1. In_5 on clean tetragonal W₂N(001) (β-Mo₂N structure), most favorable adsorption geometry found, cluster unreacted with the surface: DFT (PBEsol) (remark: the same calculation in r2SCAN+rVV10 missed its lab check; the surface is metastable, as it has a lower form) binding energy per atom against isolated adatoms (positive if bound) -0.01 eV, energy to detach one atom as an isolated adatom 0.02 eV, binding energy per atom against free atoms (positive if bound) 3.50 eV, energy to split into adsorbed clusters of 3 and 2 atoms 0.39 eV